Simulation summary

[vdW-DF-C09] TaCoAl2 [I-4m2] (remark: doubtful: it includes the strain energy of another functional's geometry): energy of formation = -0.19 eV/atom
[DFT (PBE)] VFeN2 [P-4m2]: energy of formation = -0.50 eV/atom
[DFT (PBEsol)] TiHf3C3N [R3m]: energy of formation = -1.25 eV/atom
[DFT (PBE)] Hf2ZrO6 [Immm]: energy of formation = -3.45 eV/atom